Computed values

Formula  Space group  Method  Net moment [μB/atom]
Sc<sub>4</sub>ZrFe<sub>5</sub>  P4/mmm  LDA  0.20